Calculated properties

formula  method  remark  result
gas-phase reaction Fe(CO)4(N2) → Fe(CO)4 + N2  ωB97M-V//PBE0-D3(BJ)  this method missed its lab check; unsure, as CCSD(T) disagrees; a ground state's spin is unsure  enthalpy of bond dissociation at 298 K 37.9 kJ mol⁻¹; Gibbs energy change on reaction at 298 K and 1 bar -13 kJ mol⁻¹; Gibbs energy change on reaction at 500 K and 1 bar -48 kJ mol⁻¹; Gibbs energy change on reaction at 700 K and 1 bar -82 kJ mol⁻¹
the Σ51 (551)[1-10] symmetric tilt grain boundary in fluorite CoSi2  DFT-PBEsol  not checked against measurements; may include another fault beside the boundary; a lower structure may exist; may depend on the cell's size  work of separation, W_sep 3.00 J m-2